At the DFT-r2SCAN level, MnPd₂Zn [Pmmm, no. 47] shows a bulk elastic modulus of 151 GPa.

At the DFT-r2SCAN level, YCr₆Si₆ [Amm2, no. 38] shows a bare plasma frequency ωpl of 1.71 eV, a root-mean-square Fermi velocity of 1.91 ×10⁵ m/s, a ρλ of 36.5 ×10⁻¹⁶ Ω m², a minimum plasma frequency of 1.23 eV, a maximum Drude plasma frequency of 2.04 eV and a best-axis ρλ of 27.0 ×10⁻¹⁶ Ω m².